DFT results

When ordered Hf₀.₅Zr₀.₅NiGe (No. 31) is calculated with r2SCAN meta-GGA, the average nearest-neighbor distance around Zr (CN = 16) is 3.037 Å.
When ZrTi3Co2Ni2Ge4 (Pm) is calculated with r2SCAN meta-GGA, the average nearest-neighbor distance around Zr (CN = 16) is 2.976 Å and the average nearest-neighbor distance around Ti (CN = 16) is 2.948 Å.